Simulation summary

## bare α-MoO3(010), ligand transfer O* + MoF6 → O-MoF5* + F*, which hands F to a top Mo atom (originally bonded to 6 O), 1.29 nm² cell
r2SCAN+rVV10 results
remark: not checked against measurements; the slab may be too thin
adsorption energy before reaction (negative if bound): -0.40 eV
reaction energy referenced to the separated reactants: 0.22 eV